Within DFT (r2SCAN), an O atom (bonded to 2 Ga and 2 Zn; 3.97 Å from the defect) at interstitial H (charge -1; as a hydroxyl; nearest metals Zn at 2.5 Å, Ga at 2.6 Å, Ga at 2.6 Å, Zn at 2.7 Å and In at 3.0 Å) in a-InGaZnO4 (remark: such values missed their lab check; a learned potential made the glass; it may ionize in a larger cell; metals trap two of the electrons, and in HSE06 such forms are almost never as stable as charge +1; includes a lasting rearrangement of the glass) is found to have a ¹⁷O QCC (C_Q) of -2.58 MHz and an EFG tensor asymmetry of 0.49.
Within LAK on r2SCAN geometries, an O atom (bonded to 2 In and 2 Ga; 3.92 Å from the defect) at interstitial H (charge +1; as a hydroxyl; nearest metals In at 2.4 Å, Ga at 2.6 Å, In at 2.7 Å, In at 2.9 Å and Ga at 3.2 Å) in a-InGaO (In:Ga = 3:1) (remark: such values missed their lab check; a learned potential made the glass) is found to have a ¹⁷O QCC (C_Q) of 2.92 MHz.